Computed values

Ti-W-Ru compound Ti4WRu [#123] | r2SCAN | formation energy -0.2 eV per atom